Simulation summary

| Crystal | System | Method | Remark | Average ICOHP of the Cl-Hf bonds for added Cl coordinated to 1 Hf [eV] | Mean ICOBI per Cl–Hf bond, added Cl with 1 Hf neighbours |
|---|---|---|---|---|---|
| otherwise bare amorphous HfO2 slab carrying 0.8 adsorbed HCl per nm² | 1.20 nm² supercell | r²SCAN+rVV10 | from a provisional projection; one patch of a glass that a learned potential made | -5.40 | 0.90 |